InTe, sheet, on the lattice of InSe
functional: HSEsol
electron affinity χ: 3.5 eV